inverse spinel zinc orthostannate (space group P4_122, No. 91), point defect Be_Sn by DD-RSH-CAM (remark: this charge state isn't settled) → dNN(Be–O) at q = +2 1.59 Å, displacement of Be from the lattice site in charge state +2 0.84 Å, dNN(Be–O) at q = +1 1.61 Å, displacement of Be from the lattice site in charge state +1 0.75 Å, dNN(Be–O) at q = -1 1.55 Å, displacement of Be from the lattice site in charge state -1 0.95 Å
ferroelectric strontium bismuth tantalate, point defect Be_Bi by HSE06 → dNN(Be–O) at q = +3 1.53 Å, displacement of Be from the lattice site in charge state +3 1.23 Å, dNN(Be–O) at q = -1 1.54 Å, displacement of Be from the lattice site in charge state -1 1.22 Å